Relaxed structures from a DFT study of the fcc Cu(111) / 28.6 O atoms per nm² / fcc Cu(111) junction

They can include metastable forms and reference structures, such as a clean host or a free molecule. Learned potentials proposed many of the starting structures, and made any amorphous part.

One of the parted halves (Cu80O16), relaxed in r2SCAN with the first 24 atoms held:
96
Lattice="8.7589 0 0 -4.3794 7.5854 0 0 0 37" pbc="T T F"
Cu 2.751 0.009 28.291
Cu 7.131 0.009 28.291
Cu 0.562 1.274 28.291
Cu 4.941 1.274 28.291
Cu 2.751 2.538 28.291
Cu 7.131 2.538 28.291
Cu 0.562 3.802 28.291
Cu 4.941 3.802 28.291
Cu -1.628 5.066 28.291
Cu 2.751 5.066 28.291
Cu 0.562 6.33 28.291
Cu 4.941 6.33 28.291
Cu 4.211 0.009 30.355
Cu 8.59 0.009 30.355
Cu 2.021 1.274 30.355
Cu 6.401 1.274 30.355
Cu -0.168 2.538 30.355
Cu 4.211 2.538 30.355
Cu 2.021 3.802 30.355
Cu 6.401 3.802 30.355
Cu -0.168 5.066 30.355
Cu 4.211 5.066 30.355
Cu -2.358 6.33 30.355
Cu 2.021 6.33 30.355
O 5.855 4.263 14.88
O 1.28 5.659 14.932
Cu 4.402 3.211 15.01
Cu 2.739 6.775 15.01
O 3.15 1.884 15.096
Cu 5.227 5.957 15.236
O 4.348 7.572 15.21
Cu -1.536 3.447 15.765
Cu -0.274 5.982 15.803
Cu 1.563 2.259 15.879
Cu 4.428 1.036 16.085
Cu 2.309 4.717 16.127
O -1.98 6.293 16.472
O -0.138 2.536 16.576
Cu -0.284 0.535 16.987
O 5.993 0.607 16.968
O 3.694 4.358 17.293
Cu 2.662 0.014 17.717
Cu 0.353 3.881 17.732
Cu -2.329 4.986 17.751
Cu 5.958 2.102 18.019
Cu 1.128 6.744 17.965
Cu 3.229 2.843 18.137
Cu 3.761 5.927 18.198
O 8.35 0.062 18.881
O 2.908 1.278 19.046
O 6.07 3.662 19.016
O 0.777 5.223 18.966
Cu -0.621 5.793 20.015
Cu -3.497 6.985 20.028
Cu 1.572 1.965 20.089
Cu -1.311 3.158 20.115
Cu 7.036 0.329 20.158
Cu 4.298 1.062 20.244
Cu 2.091 4.933 20.234
Cu 4.769 4.034 20.28
O 0.155 2.595 21.038
O -2.079 6.324 20.982
O 5.701 0.71 21.368
O 3.413 4.49 21.432
Cu 2.622 0.263 22.119
Cu 0.089 1.017 22.142
Cu 3.028 2.686 22.147
Cu 0.443 4.147 22.121
Cu 3.62 6.311 22.15
Cu 0.829 6.544 22.122
Cu 5.8 2.503 22.174
Cu -2.124 4.811 22.159
Cu 2.014 1.345 24.137
Cu -0.166 2.564 24.148
Cu -0.179 5.151 24.149
Cu 4.201 0.047 24.153
Cu 6.462 1.227 24.174
Cu 4.263 2.518 24.211
Cu 6.422 3.749 24.233
Cu 2.013 3.832 24.16
Cu 4.271 5.023 24.165
Cu 2.068 6.307 24.19
Cu -2.359 6.352 24.156
Cu 4.231 7.545 24.221
Cu 1.309 0.021 26.236
Cu 5.674 0.007 26.221
Cu 3.482 1.274 26.24
Cu 7.88 1.28 26.234
Cu 1.293 2.544 26.228
Cu -0.878 3.814 26.237
Cu 3.486 3.803 26.224
Cu 1.294 5.068 26.238
Cu 5.687 5.073 26.235
Cu -0.899 6.339 26.233
Cu 3.492 6.315 26.245
Cu 5.685 2.52 26.254

One of the parted halves (Cu48O2), relaxed in r2SCAN with the first 24 atoms held:
50
Lattice="8.7589 0 0 -4.3794 7.5854 0 0 0 37" pbc="T T F"
Cu 2.92 0 6.5
Cu 7.299 0 6.5
Cu 0.73 1.264 6.5
Cu 5.109 1.264 6.5
Cu -1.46 2.528 6.5
Cu 2.92 2.528 6.5
Cu 0.73 3.793 6.5
Cu 5.109 3.793 6.5
Cu -1.46 5.057 6.5
Cu 2.92 5.057 6.5
Cu -3.65 6.321 6.5
Cu 0.73 6.321 6.5
Cu 1.46 0 8.564
Cu 5.839 0 8.564
Cu -0.73 1.264 8.564
Cu 3.65 1.264 8.564
Cu 1.46 2.528 8.564
Cu 5.839 2.528 8.564
Cu -0.73 3.793 8.564
Cu 3.65 3.793 8.564
Cu -2.92 5.057 8.564
Cu 1.46 5.057 8.564
Cu -0.73 6.321 8.564
Cu 3.65 6.321 8.564
Cu 2.19 1.26 10.614
Cu 6.578 1.261 10.582
Cu 4.383 2.529 10.579
Cu -2.181 3.797 10.582
Cu 2.19 3.797 10.614
Cu 0.013 5.061 10.613
Cu -2.181 6.33 10.616
Cu 2.198 6.313 10.616
Cu -4.366 7.582 10.612
Cu 0.026 2.529 10.655
Cu 4.377 5.073 10.658
Cu -0.003 7.57 10.658
Cu 7.293 0.03 12.595
Cu 5.137 1.293 12.623
Cu 2.968 2.529 12.592
Cu 7.279 2.529 12.621
Cu 5.137 3.765 12.623
Cu -1.466 5.028 12.596
Cu 2.998 0.013 12.736
Cu 0.693 1.316 12.73
Cu 0.693 3.741 12.731
Cu 2.998 5.045 12.737
Cu 5.096 6.257 12.734
Cu 0.717 6.386 12.734
O 1.47 0.004 13.8
O 1.47 5.054 13.8

One of the parted halves (Cu80O17), relaxed in r2SCAN with the first 24 atoms held:
97
Lattice="8.7589 0 0 -4.3794 7.5854 0 0 0 37" pbc="T T F"
Cu 2.751 0.009 28.291
Cu 7.131 0.009 28.291
Cu 0.562 1.274 28.291
Cu 4.941 1.274 28.291
Cu 2.751 2.538 28.291
Cu 7.131 2.538 28.291
Cu 0.562 3.802 28.291
Cu 4.941 3.802 28.291
Cu -1.628 5.066 28.291
Cu 2.751 5.066 28.291
Cu 0.562 6.33 28.291
Cu 4.941 6.33 28.291
Cu 4.211 0.009 30.355
Cu 8.59 0.009 30.355
Cu 2.021 1.274 30.355
Cu 6.401 1.274 30.355
Cu -0.168 2.538 30.355
Cu 4.211 2.538 30.355
Cu 2.021 3.802 30.355
Cu 6.401 3.802 30.355
Cu -0.168 5.066 30.355
Cu 4.211 5.066 30.355
Cu -2.358 6.33 30.355
Cu 2.021 6.33 30.355
O -2.581 4.625 14.748
O 1.577 6.072 14.773
Cu 4.731 3.568 14.904
Cu 3.054 7.162 14.866
O 3.49 2.229 14.99
O 0.295 0.348 15.058
Cu -3.204 6.32 15.087
Cu -1.221 3.799 15.632
Cu 1.892 2.609 15.749
Cu 0.033 6.385 15.66
Cu 4.782 1.395 15.976
Cu 2.58 5.095 15.957
O -1.668 6.67 16.344
O 0.185 2.886 16.431
O 6.369 0.995 16.848
Cu 0.108 0.871 16.852
O 3.967 4.671 17.096
Cu 2.875 0.437 17.563
Cu 0.585 4.284 17.558
Cu -2.008 5.361 17.626
Cu 1.4 7.159 17.829
Cu 6.308 2.509 17.877
Cu 3.391 3.233 18.004
Cu 4.138 6.217 18.027
O 0.115 0.308 18.73
O 0.855 5.67 18.785
O 2.991 1.694 18.924
O 6.382 4.054 18.909
Cu 7.465 0.711 19.829
Cu 4.529 1.532 19.917
Cu 2.257 5.313 19.916
Cu -0.457 6.217 19.97
Cu 1.73 2.338 20.09
Cu -1.078 3.54 20.109
Cu 4.988 4.45 20.067
Cu -3.108 7.28 20.058
O 6.103 1.389 20.855
O 0.305 2.86 21.114
O 3.558 4.922 21.135
O -1.746 6.728 21.177
Cu 1.321 7.534 21.915
Cu 3.063 0.855 22.027
Cu 0.623 4.446 21.994
Cu 3.253 3.253 22.066
Cu -2.155 5.087 22.132
Cu 4.005 6.523 22.094
Cu 0.378 1.216 22.159
Cu 5.813 2.795 22.153
O 0.744 6.077 22.862
Cu 2.015 1.317 24.149
Cu 6.445 1.277 24.131
Cu 4.236 2.469 24.114
Cu 4.284 4.996 24.09
Cu 4.201 0.022 24.159
Cu 8.627 0.046 24.212
Cu -0.167 2.565 24.186
Cu 2.045 3.779 24.196
Cu 6.408 3.802 24.223
Cu 2.196 6.312 24.171
Cu -2.4 6.384 24.2
Cu -0.26 5.037 24.254
Cu 5.69 0.003 26.208
Cu 3.492 1.269 26.218
Cu 7.859 1.276 26.243
Cu 1.294 2.543 26.243
Cu 5.669 2.519 26.226
Cu 3.506 3.801 26.211
Cu 1.307 5.068 26.232
Cu 5.68 5.074 26.248
Cu -0.899 6.346 26.246
Cu 3.508 6.318 26.216
Cu 1.309 0.032 26.258
Cu -0.892 3.802 26.259

One of the parted halves (Cu78O16), relaxed in r2SCAN with the first 24 atoms held:
94
Lattice="8.7589 0 0 -4.3794 7.5854 0 0 0 37" pbc="T T F"
Cu 2.92 0 6.5
Cu 7.299 0 6.5
Cu 0.73 1.264 6.5
Cu 5.109 1.264 6.5
Cu -1.46 2.528 6.5
Cu 2.92 2.528 6.5
Cu 0.73 3.793 6.5
Cu 5.109 3.793 6.5
Cu -1.46 5.057 6.5
Cu 2.92 5.057 6.5
Cu -3.65 6.321 6.5
Cu 0.73 6.321 6.5
Cu 1.46 0 8.564
Cu 5.839 0 8.564
Cu -0.73 1.264 8.564
Cu 3.65 1.264 8.564
Cu 1.46 2.528 8.564
Cu 5.839 2.528 8.564
Cu -0.73 3.793 8.564
Cu 3.65 3.793 8.564
Cu -2.92 5.057 8.564
Cu 1.46 5.057 8.564
Cu -0.73 6.321 8.564
Cu 3.65 6.321 8.564
Cu 2.194 1.27 10.622
Cu 6.579 1.264 10.649
Cu 0.002 2.536 10.603
Cu -2.171 3.777 10.639
Cu 2.208 3.79 10.599
Cu 4.403 5.044 10.607
Cu 0.017 5.086 10.625
Cu -2.174 6.321 10.613
Cu 2.203 6.343 10.627
Cu -4.365 7.562 10.602
Cu 0.018 7.58 10.625
Cu 4.373 2.517 10.655
Cu 2.929 0.025 12.647
Cu 0.724 1.235 12.616
Cu 0.716 3.817 12.6
Cu 2.96 5.08 12.589
Cu 5.116 1.259 12.705
Cu -1.43 2.492 12.747
Cu 2.883 2.523 12.713
Cu 5.075 3.68 12.67
Cu -1.378 5.078 12.652
Cu -3.627 6.336 12.664
Cu 0.759 6.365 12.72
Cu 3.007 7.581 12.723
O 5.854 4.904 13.998
O 2.132 3.095 14.515
O 1.04 6.759 14.613
Cu 0.195 2.445 14.661
Cu 1.636 4.956 14.671
Cu 0.284 0.05 14.771
Cu 6.782 1.052 14.812
Cu 3.756 2.424 15.127
Cu -1.551 4.359 15.128
Cu 4.402 5.116 15.11
Cu -0.718 7.071 15.06
O -2.403 7.459 15.776
O 5.358 1.868 15.899
O -0.106 3.859 16.156
O 2.938 5.353 16.201
Cu 2.145 1.211 17.047
Cu -2.608 6.077 17.01
Cu -0.418 2.336 17.132
Cu 5.605 3.271 17.073
Cu 4.957 0.575 17.162
Cu 3.356 6.837 17.162
Cu -0.009 5.287 17.315
Cu 2.69 4.046 17.453
O 8.201 0.772 18.091
O 5.852 4.698 18.213
O 2.156 2.522 18.369
O 0.33 6.776 18.352
Cu 6.804 1.372 19.118
Cu 4.243 5.278 19.147
Cu 1.839 5.784 19.128
Cu 3.759 2.268 19.229
Cu 0.61 0.203 19.426
Cu -1.574 4.338 19.466
Cu -1.087 7.07 19.525
Cu 0.993 3.351 19.576
O 5.363 1.979 20.085
O -2.473 7.429 20.646
O -0.313 3.908 20.71
Cu 3.114 6.858 20.932
Cu 2.894 4.433 21.007
Cu 5.412 0.492 21.138
Cu 5.1 3.418 21.162
Cu 0.648 5.327 21.298
Cu -3.41 6.027 21.312
O 1.567 6.66 22.083
O 4.422 4.731 22.166

One of the parted halves (Cu50O3), relaxed in r2SCAN with the first 24 atoms held:
53
Lattice="8.7589 0 0 -4.3794 7.5854 0 0 0 37" pbc="T T F"
Cu 2.751 0.009 28.291
Cu 7.131 0.009 28.291
Cu 0.562 1.274 28.291
Cu 4.941 1.274 28.291
Cu 2.751 2.538 28.291
Cu 7.131 2.538 28.291
Cu 0.562 3.802 28.291
Cu 4.941 3.802 28.291
Cu -1.628 5.066 28.291
Cu 2.751 5.066 28.291
Cu 0.562 6.33 28.291
Cu 4.941 6.33 28.291
Cu 4.211 0.009 30.355
Cu 8.59 0.009 30.355
Cu 2.021 1.274 30.355
Cu 6.401 1.274 30.355
Cu -0.168 2.538 30.355
Cu 4.211 2.538 30.355
Cu 2.021 3.802 30.355
Cu 6.401 3.802 30.355
Cu -0.168 5.066 30.355
Cu 4.211 5.066 30.355
Cu -2.358 6.33 30.355
Cu 2.021 6.33 30.355
O 7.929 1.43 22.295
Cu 0.942 1.92 22.345
Cu -1.247 3.216 22.341
O 2.649 2.441 22.853
O -1.635 4.953 22.859
Cu 6.458 1.292 24.024
Cu 8.602 0.045 24.073
Cu 4.228 2.526 24.059
Cu 2.037 3.858 24.074
Cu -0.108 5.105 24.083
Cu -2.361 6.335 24.073
Cu 2.053 6.361 24.215
Cu 4.308 0.017 24.256
Cu 2.106 1.169 24.279
Cu 6.28 3.818 24.275
Cu 4.185 5.133 24.253
Cu -0.128 2.597 24.393
Cu 5.702 0.024 26.238
Cu 5.662 2.515 26.178
Cu 3.494 3.785 26.212
Cu 1.288 5.044 26.169
Cu -0.901 6.326 26.216
Cu 3.493 6.352 26.242
Cu -3.085 7.571 26.191
Cu 3.502 1.264 26.27
Cu 7.862 1.263 26.25
Cu 1.324 2.539 26.286
Cu -0.902 3.824 26.287
Cu 5.666 5.072 26.272

One of the parted halves (Cu54O5), relaxed in r2SCAN with the first 24 atoms held:
59
Lattice="8.7589 0 0 -4.3794 7.5854 0 0 0 37" pbc="T T F"
Cu 2.92 0 6.5
Cu 7.299 0 6.5
Cu 0.73 1.264 6.5
Cu 5.109 1.264 6.5
Cu -1.46 2.528 6.5
Cu 2.92 2.528 6.5
Cu 0.73 3.793 6.5
Cu 5.109 3.793 6.5
Cu -1.46 5.057 6.5
Cu 2.92 5.057 6.5
Cu -3.65 6.321 6.5
Cu 0.73 6.321 6.5
Cu 1.46 0 8.564
Cu 5.839 0 8.564
Cu -0.73 1.264 8.564
Cu 3.65 1.264 8.564
Cu 1.46 2.528 8.564
Cu 5.839 2.528 8.564
Cu -0.73 3.793 8.564
Cu 3.65 3.793 8.564
Cu -2.92 5.057 8.564
Cu 1.46 5.057 8.564
Cu -0.73 6.321 8.564
Cu 3.65 6.321 8.564
Cu 2.222 1.264 10.587
Cu 6.602 1.265 10.587
Cu 0.012 2.54 10.592
Cu 4.409 2.546 10.592
Cu 2.198 3.822 10.642
Cu -0.019 5.057 10.632
Cu 2.198 6.292 10.641
Cu -4.35 7.569 10.592
Cu 0.011 7.573 10.592
Cu 6.554 3.801 10.666
Cu 4.382 5.057 10.715
Cu -2.204 6.312 10.667
Cu 7.328 0.05 12.564
Cu 5.178 1.231 12.575
Cu 0.799 1.297 12.577
Cu 2.949 2.479 12.564
Cu 2.961 0.017 12.665
Cu -1.419 2.511 12.663
Cu 0.726 3.805 12.665
Cu -1.495 5.056 12.715
Cu 0.725 6.308 12.663
Cu 5.129 3.743 12.781
Cu -3.63 6.37 12.779
Cu 2.89 5.056 12.864
O 3.629 3.46 14.246
O 3.63 6.64 14.243
O -1.788 5.051 14.619
Cu -0.133 0.729 14.758
Cu 4.246 1.785 14.759
Cu 1.913 2.925 14.766
Cu 1.914 7.175 14.766
Cu -0.688 3.632 14.855
Cu -0.687 6.47 14.855
O 4.753 0.212 15.498
O 0.371 2.303 15.497

One of the parted halves (Cu74O14), relaxed in r2SCAN with the first 24 atoms held:
88
Lattice="8.7589 0 0 -4.3794 7.5854 0 0 0 37" pbc="T T F"
Cu 2.751 0.009 28.291
Cu 7.131 0.009 28.291
Cu 0.562 1.274 28.291
Cu 4.941 1.274 28.291
Cu 2.751 2.538 28.291
Cu 7.131 2.538 28.291
Cu 0.562 3.802 28.291
Cu 4.941 3.802 28.291
Cu -1.628 5.066 28.291
Cu 2.751 5.066 28.291
Cu 0.562 6.33 28.291
Cu 4.941 6.33 28.291
Cu 4.211 0.009 30.355
Cu 8.59 0.009 30.355
Cu 2.021 1.274 30.355
Cu 6.401 1.274 30.355
Cu -0.168 2.538 30.355
Cu 4.211 2.538 30.355
Cu 2.021 3.802 30.355
Cu 6.401 3.802 30.355
Cu -0.168 5.066 30.355
Cu 4.211 5.066 30.355
Cu -2.358 6.33 30.355
Cu 2.021 6.33 30.355
Cu 4.92 5.786 16.247
Cu 7.054 2.048 16.321
O 0 2.665 16.538
O -2.121 6.408 16.453
O 5.357 1.408 16.557
O 3.226 5.151 16.557
Cu 2.404 0.345 17.429
Cu 2.976 3.612 17.484
Cu 0.23 4.192 17.499
Cu 0.873 7.457 17.527
Cu 0.001 1.346 17.814
Cu -2.196 5.211 17.84
Cu 5.376 2.699 17.855
Cu 3.329 6.38 17.912
O 2.614 1.974 18.333
O 0.636 5.802 18.383
O 8.297 0.089 19.115
O 5.867 4.011 19.085
Cu 3.886 1.612 19.628
Cu 1.376 2.476 19.631
Cu -0.668 6.179 19.65
Cu 1.838 5.253 19.719
Cu 6.762 0.751 19.87
Cu -1.459 3.435 20.06
Cu -3.397 7.104 20.094
Cu 4.444 4.398 20.174
O 5.3 1.393 20.782
O 0.076 2.897 20.871
O -1.916 6.489 20.974
O 2.919 4.695 21.148
Cu 0.8 7.443 21.778
Cu 0.399 4.381 21.925
Cu 3.361 6.346 21.936
Cu 2.762 0.427 22.103
Cu 5.492 2.822 22.08
Cu 2.79 2.884 22.054
Cu -2.658 5.138 22.126
Cu 0.611 1.536 22.17
O 7.697 0.52 22.546
O 0.713 5.965 22.846
Cu 6.438 1.289 24.019
Cu 4.288 5.006 24.023
Cu 4.221 2.51 24.131
Cu 6.4 3.791 24.149
Cu 4.208 0.046 24.179
Cu 2.042 1.337 24.188
Cu 2.044 3.78 24.231
Cu 2.118 6.255 24.232
Cu -2.348 6.379 24.223
Cu 4.283 7.577 24.164
Cu -0.14 2.605 24.261
Cu -0.263 5.039 24.281
Cu 1.291 0.027 26.235
Cu 5.697 0.013 26.202
Cu 3.5 1.277 26.239
Cu 7.86 1.263 26.217
Cu 5.687 2.506 26.187
Cu 3.51 3.807 26.216
Cu 5.684 5.067 26.229
Cu 3.517 6.313 26.204
Cu 1.3 2.54 26.275
Cu -0.914 3.804 26.261
Cu 1.303 5.067 26.261
Cu -0.889 6.356 26.265

One of the parted halves (Cu54O6), relaxed in r2SCAN with the first 24 atoms held:
60
Lattice="8.7589 0 0 -4.3794 7.5854 0 0 0 37" pbc="T T F"
Cu 2.92 0 6.5
Cu 7.299 0 6.5
Cu 0.73 1.264 6.5
Cu 5.109 1.264 6.5
Cu -1.46 2.528 6.5
Cu 2.92 2.528 6.5
Cu 0.73 3.793 6.5
Cu 5.109 3.793 6.5
Cu -1.46 5.057 6.5
Cu 2.92 5.057 6.5
Cu -3.65 6.321 6.5
Cu 0.73 6.321 6.5
Cu 1.46 0 8.564
Cu 5.839 0 8.564
Cu -0.73 1.264 8.564
Cu 3.65 1.264 8.564
Cu 1.46 2.528 8.564
Cu 5.839 2.528 8.564
Cu -0.73 3.793 8.564
Cu 3.65 3.793 8.564
Cu -2.92 5.057 8.564
Cu 1.46 5.057 8.564
Cu -0.73 6.321 8.564
Cu 3.65 6.321 8.564
Cu 4.395 0.005 10.611
Cu 6.589 1.24 10.597
Cu 2.211 1.278 10.601
Cu 0.006 2.524 10.605
Cu 4.393 2.537 10.606
Cu 2.21 3.826 10.648
Cu 6.568 3.794 10.6
Cu -0.009 5.053 10.599
Cu -2.214 6.331 10.649
Cu 2.192 6.292 10.625
Cu -4.34 7.578 10.629
Cu 4.371 5.088 10.727
Cu 2.953 0.057 12.647
Cu 0.779 1.267 12.649
Cu -1.39 2.455 12.643
Cu 2.909 2.524 12.608
Cu 0.687 3.803 12.64
Cu -1.426 5.069 12.606
Cu 0.716 6.291 12.642
Cu 2.963 7.526 12.571
Cu 5.158 1.184 12.668
Cu 5.103 3.817 12.651
Cu 2.886 5.005 12.97
Cu -3.571 6.333 12.972
O 5.858 2.554 13.868
O 3.478 6.598 14.311
O 3.085 3.291 14.4
O -2.269 5.303 14.37
Cu -0.437 0.758 14.792
Cu 3.915 1.66 14.828
Cu 1.383 2.839 14.818
Cu -1.301 3.745 14.83
Cu -0.999 6.515 14.816
Cu 1.735 7.056 14.793
O 4.571 0.081 15.519
O -0.22 2.409 15.51

One of the parted halves (Cu74O13), relaxed in r2SCAN with the first 24 atoms held:
87
Lattice="8.7589 0 0 -4.3794 7.5854 0 0 0 37" pbc="T T F"
Cu 2.751 0.009 28.291
Cu 7.131 0.009 28.291
Cu 0.562 1.274 28.291
Cu 4.941 1.274 28.291
Cu 2.751 2.538 28.291
Cu 7.131 2.538 28.291
Cu 0.562 3.802 28.291
Cu 4.941 3.802 28.291
Cu -1.628 5.066 28.291
Cu 2.751 5.066 28.291
Cu 0.562 6.33 28.291
Cu 4.941 6.33 28.291
Cu 4.211 0.009 30.355
Cu 8.59 0.009 30.355
Cu 2.021 1.274 30.355
Cu 6.401 1.274 30.355
Cu -0.168 2.538 30.355
Cu 4.211 2.538 30.355
Cu 2.021 3.802 30.355
Cu 6.401 3.802 30.355
Cu -0.168 5.066 30.355
Cu 4.211 5.066 30.355
Cu -2.358 6.33 30.355
Cu 2.021 6.33 30.355
Cu 5.301 5.83 16.322
Cu 7.501 2.112 16.454
O 3.601 5.175 16.581
O -1.772 6.515 16.584
O 5.788 1.51 16.668
O 0.452 2.714 16.679
Cu 2.817 0.443 17.567
Cu 3.387 3.675 17.582
Cu 0.596 4.265 17.609
Cu 1.227 7.55 17.606
Cu 0.442 1.39 17.943
Cu 3.68 6.4 17.941
Cu 5.811 2.816 17.955
Cu -1.833 5.319 17.971
O 3.081 2.059 18.494
O 0.863 5.919 18.457
O -0.004 0.047 19.155
O 6.328 4.082 19.231
Cu 2.125 5.438 19.732
Cu 4.395 1.674 19.75
Cu 1.855 2.438 19.84
Cu -0.356 6.345 19.811
Cu 7.318 0.671 20.082
Cu -0.997 3.455 20.183
Cu 4.853 4.538 20.225
Cu -3.007 7.171 20.272
O 5.842 1.405 20.87
O 0.486 2.778 21.034
O 3.295 5.006 21.086
O -1.507 6.717 21.216
Cu 1.204 7.507 21.93
Cu 3.101 0.909 22.025
Cu 3.229 3.314 22.048
Cu 0.694 4.352 21.984
Cu -2.113 5.111 22.149
Cu 3.932 6.519 22.11
Cu 0.425 1.197 22.168
Cu 5.767 2.847 22.153
O 0.798 5.979 22.855
Cu 6.437 1.276 24.115
Cu 4.22 2.469 24.095
Cu 4.289 4.99 24.082
Cu 4.2 0.024 24.176
Cu 8.626 0.043 24.217
Cu 2.014 1.308 24.155
Cu -0.169 2.561 24.173
Cu 2.047 3.77 24.202
Cu 6.411 3.801 24.225
Cu -0.26 5.039 24.237
Cu 2.196 6.315 24.178
Cu -2.4 6.384 24.214
Cu 5.692 0.003 26.21
Cu 3.491 1.271 26.223
Cu 7.856 1.278 26.238
Cu 1.29 2.542 26.244
Cu 5.666 2.517 26.219
Cu 3.506 3.8 26.211
Cu 1.305 5.067 26.231
Cu -0.898 6.343 26.247
Cu 3.509 6.316 26.218
Cu 1.307 0.032 26.263
Cu -0.892 3.803 26.254
Cu 5.678 5.071 26.25

One of the parted halves (Cu55O5), relaxed in r2SCAN with the first 24 atoms held:
60
Lattice="8.7589 0 0 -4.3794 7.5854 0 0 0 37" pbc="T T F"
Cu 2.92 0 6.5
Cu 7.299 0 6.5
Cu 0.73 1.264 6.5
Cu 5.109 1.264 6.5
Cu -1.46 2.528 6.5
Cu 2.92 2.528 6.5
Cu 0.73 3.793 6.5
Cu 5.109 3.793 6.5
Cu -1.46 5.057 6.5
Cu 2.92 5.057 6.5
Cu -3.65 6.321 6.5
Cu 0.73 6.321 6.5
Cu 1.46 0 8.564
Cu 5.839 0 8.564
Cu -0.73 1.264 8.564
Cu 3.65 1.264 8.564
Cu 1.46 2.528 8.564
Cu 5.839 2.528 8.564
Cu -0.73 3.793 8.564
Cu 3.65 3.793 8.564
Cu -2.92 5.057 8.564
Cu 1.46 5.057 8.564
Cu -0.73 6.321 8.564
Cu 3.65 6.321 8.564
Cu 0.018 0.002 10.634
Cu 4.387 0.009 10.618
Cu -0.001 2.505 10.62
Cu -2.181 3.788 10.635
Cu 2.21 3.782 10.586
Cu 0 5.048 10.582
Cu 4.42 5.056 10.618
Cu 2.216 6.329 10.583
Cu 2.199 1.265 10.654
Cu 6.561 1.275 10.651
Cu 4.394 2.531 10.651
Cu -2.176 6.346 10.651
Cu 7.314 0.012 12.642
Cu 0.748 3.78 12.592
Cu -1.449 5.067 12.639
Cu 2.951 5.054 12.594
Cu 0.785 6.259 12.581
Cu 2.943 0.002 12.725
Cu 0.761 1.258 12.714
Cu 5.127 1.261 12.723
Cu -1.428 2.535 12.716
Cu 2.913 2.574 12.663
Cu 5.129 3.779 12.71
Cu -3.642 6.314 12.713
O 4.174 0.393 14.31
O 1.031 1.29 14.63
O 4.963 3.562 14.624
Cu 1.54 4.946 14.592
Cu -0.609 6.201 14.765
Cu 1.531 7.434 14.768
Cu 8.513 0.047 14.891
Cu 0.222 2.879 14.892
Cu -2.082 4.046 14.888
Cu 3.991 5.055 14.893
O -0.416 4.497 15.522
O 2.91 6.415 15.527

One of the parted halves (Cu73O14), relaxed in r2SCAN with the first 24 atoms held:
87
Lattice="8.7589 0 0 -4.3794 7.5854 0 0 0 37" pbc="T T F"
Cu 2.751 0.009 28.291
Cu 7.131 0.009 28.291
Cu 0.562 1.274 28.291
Cu 4.941 1.274 28.291
Cu 2.751 2.538 28.291
Cu 7.131 2.538 28.291
Cu 0.562 3.802 28.291
Cu 4.941 3.802 28.291
Cu -1.628 5.066 28.291
Cu 2.751 5.066 28.291
Cu 0.562 6.33 28.291
Cu 4.941 6.33 28.291
Cu 4.211 0.009 30.355
Cu 8.59 0.009 30.355
Cu 2.021 1.274 30.355
Cu 6.401 1.274 30.355
Cu -0.168 2.538 30.355
Cu 4.211 2.538 30.355
Cu 2.021 3.802 30.355
Cu 6.401 3.802 30.355
Cu -0.168 5.066 30.355
Cu 4.211 5.066 30.355
Cu -2.358 6.33 30.355
Cu 2.021 6.33 30.355
Cu 3.721 1.033 16.401
O 5.362 1.854 16.552
O 2.163 0.153 16.814
O 0.158 3.781 16.837
Cu 1.946 4.168 16.88
O 3.577 4.918 16.879
Cu 4.701 3.471 17.116
Cu -0.29 2.285 17.721
Cu -2.471 6.167 17.72
Cu 3.588 6.509 17.724
Cu 5.46 0.591 17.871
Cu 0.04 5.203 17.962
Cu 2.1 1.429 18.136
O 8.045 0.637 18.478
O 5.858 4.485 18.452
O 0.47 6.756 18.905
O 2.269 2.752 19.388
Cu 0.612 0.074 19.697
Cu 4.603 4.956 19.736
Cu 6.924 1.389 19.758
Cu -1.553 4.197 19.776
Cu 1.855 6.065 19.889
Cu -1.072 6.922 19.923
Cu 3.87 2.258 20.028
Cu 0.611 3.282 20.019
O 5.469 1.813 20.816
O 3.299 5.604 20.926
O -2.574 7.046 21.012
Cu 0.084 5.11 21.452
Cu 5.155 0.305 21.827
Cu 3.458 7.24 21.842
Cu 2.304 0.985 21.893
Cu -1.001 3.056 21.909
Cu 2.869 4.072 21.868
Cu -2.354 5.355 22.02
Cu 5.274 3.29 22.055
O 7.97 1.287 22.741
O 0.604 6.356 22.832
O 2.6 2.528 22.86
Cu 4.289 5.057 23.962
Cu 6.384 1.313 24.057
Cu 6.412 3.849 24.118
Cu -0.24 5.017 24.099
Cu 2.133 6.307 24.121
Cu 4.188 0.038 24.22
Cu -0.148 2.546 24.25
Cu 4.252 2.54 24.173
Cu 4.255 7.576 24.213
Cu 2.01 1.235 24.327
Cu 1.99 3.842 24.269
Cu -2.373 6.359 24.254
Cu 5.705 0.019 26.204
Cu 7.858 1.266 26.247
Cu 5.691 2.53 26.189
Cu -0.89 3.824 26.212
Cu 3.5 3.81 26.233
Cu 5.671 5.046 26.238
Cu 1.292 5.09 26.218
Cu -0.887 6.332 26.246
Cu 3.497 6.297 26.178
Cu 1.29 0.006 26.276
Cu 3.514 1.273 26.261
Cu 1.289 2.553 26.285
